## NiAs-type CrTe (No. 194), (10-10) facet, 3.5 Å thin film
DFT-LDA results
E_vac − EF: 4.69 eV